With BEEF-vdW, we obtain for SrCaAuP (strontium calcium gold phosphide) (F4̄3m) a calculated electronic band gap of 0.6 eV.

Calculations on Mg₂CoSn intermetallic (P6₃/mmc) with DFT-HSE06 yield a formation energy per atom of 0.0 eV/atom.

With DFT-HSE06, we obtain for Pd4Ni (I4/mmm) a DOS near EF (about ±0.2 eV) of 0.477 states/eV per atom, a spin polarization P close to the Fermi level of -59.37 % and a largest on-site spin moment of 1.367 Bohr magnetons.

Calculations on Ra₂ErMoO₆ (radium erbium molybdenum oxide) (Fm3̄m) with PBEsol+U yield a DOS near EF (about ±0.2 eV) of 0.371 states/eV per atom, a spin polarization P close to the Fermi level of -9.62 % and a largest on-site spin moment of 2.942 Bohr magnetons.

Calculations on Ag2 Be1 Si1 Te4 (I4̄) with DFT-r2SCAN yield a me* of 0.31 m₀.

Calculations on Nb₂VMn₃ intermetallic (P4/mmm) (biaxially strained by +3% in the (110) plane) with DFT-PBEsol yield a DOS near EF (about ±0.2 eV) of 0.423 states/eV per atom, an energy difference ΔE with respect to the unstrained lattice of 24.82 meV atom⁻¹ and an average in-plane stress (tensile positive) of 9.347 GPa.

Calculations on TiVB₄ (titanium vanadium boride) (Immm) with DFT-PBEsol yield a B0 of 282 GPa.

Calculations on NiRhAl₂ intermetallic (P4/mmm) with SCAN yield a DOS near EF (about ±0.2 eV) of 0.536 states/eV per atom and a mean Fermi speed of 4.821 10⁵ m/s.

Calculations on Ca6ZrSe8 (Fm-3m) (at 1 GPa) with DFT-r2SCAN yield a static k value of 12.

Calculations on ordered Sc₀.₅In₀.₅N (R3m) (biaxially strained by -1.5% in the (0001) plane, cell otherwise fixed) with DFT-r2SCAN yield a lowest optical-branch frequency at the BZ center (negative for an imaginary mode) of 101.3 cm^-1.

With rev-vdW-DF2, we obtain for CaAl₂PtPb intermetallic (Fmm2) a volume of 22 Å3/atom.

With DFT-PBEsol, we obtain for sinoite (disilicon dinitride oxide) ([001], [100] shear strain component = +3.38%) a calculated electronic band gap of 4.9 eV.

Calculations on aluminum antimonate (P2/c) with DFT-PBEsol yield a calculated electronic band gap of 2.2 eV.

Calculations on In₂Ga₂AlAs₅ (indium gallium aluminum arsenide) (I4̄m2) with DFT-PBEsol (remark: without LO-TO splitting) yield an ω_max(Γ) of 359 cm^-1.

Calculations on AgAl₅ intermetallic (Pmmm) with EAM (force field) yield a volume of 17 Å3/atom.

Calculations on S1 Sc2 Se1 Te1 (P2/m) with rVV10 yield a B0 of 36 GPa.

With DFT-HSE06, we obtain for VW intermetallic (Fd3̄m) (biaxially strained by -0.75% in the (111) plane) (remark: without LO-TO splitting) an ω_max(Γ) of 309 cm^-1.

With DFT-HSE06, we obtain for thorium nitride bromide (P4/nmm) (biaxially strained by -1.5% in the (001) plane, cell otherwise fixed) (remark: doubtful: it relaxed to a cell whose proportions differ from the given one's by over 8%; without LO-TO splitting) an ω_max(Γ) of 625 cm^-1.

Calculations on PtRh₃ intermetallic (Cmmm) (in the unit cell of PtPd₃) with optPBE-vdW (remark: without LO-TO splitting) yield an ω_max(Γ) of 189 cm^-1.

With DFT-PBEsol, we obtain for C1 Ca2 Ge2 Mn2 (C2/m) a B0 of 81 GPa.

With GW (G0W0@PBE), we obtain for In2 S1 Si1 (I4̄2d) a calculated electronic band gap of 1.1 eV.

With DFT (LDA), we obtain for F2 Fe2 O1 Pb2 S2 (I4/mmm) (biaxially strained by -3% in the (001) plane, cell otherwise fixed) a net spin moment of 0.7 Bohr magnetons per atom.

Calculations on NbMo₂In₉ intermetallic (Fmmm) with DFT-PBEsol yield a B0 of 108 GPa.

With rVV10, we obtain for LaLuCo₂Si₂ (lanthanum lutetium cobalt silicide) (Imma) (+2.4% uniaxial strain parallel to [100]) a calculated electronic band gap of 0.0 eV.

With DFT-HSE06, we obtain for LaPdIn₂Si (lanthanum palladium indium silicide) (Imm2) (remark: without LO-TO splitting) an ω_max(Γ) of 324 cm^-1.

Calculations on CsTl₂I₃ (cesium thallium iodide) (P3̄m1) with PET-OMAD-S (machine-learned potential) yield a B0 of 14 GPa.

Calculations on TiIr intermetallic (Cmmm) with DFT-r2SCAN yield a DOS near EF (about ±0.2 eV) of 0.650 states/eV per atom and a mean Fermi speed of 3.696 10⁵ m/s.

With HSE06+D3, we obtain for ZrS2Br2 (C2/m) an a of 6.753 angstrom, a cell length b of 12.05 angstrom, a length of lattice vector c of 7.144 angstrom, a mass density of 3.849 g/cm³, an average nearest-neighbor distance of 2.415 angstrom and a β (conventional cell) of 110.7 degrees.

With DFT-PBEsol, we obtain for TaIrNiZn intermetallic (I4̄m2) a C13 of 210.8 GPa, a C33 of 365.4 GPa, a C44 of 108.1 GPa, an intraband plasma frequency ωp (isotropic average) of 1.602 eV, an unscreened plasma energy in the basal plane of 1.729 eV and an orientation-averaged ρλ product of 73.03 10⁻¹⁶ Ω m².

With RPA@r2SCAN, we obtain for SrAg₂Te₂ (strontium silver telluride) (P3̄m1) a formation energy per atom of -0.9 eV/atom.

With rVV10, we obtain for F4 O4 P3 Sb1 (P1) a lowest optical-branch frequency at the BZ center (negative for an imaginary mode) of 28.75 cm^-1.

With WC, we obtain for Cu₃Se₂ (copper selenide) (R32) (in the unit cell of Pd₃Se₂) a DOS near EF (about ±0.2 eV) of 0.958 states/eV per atom.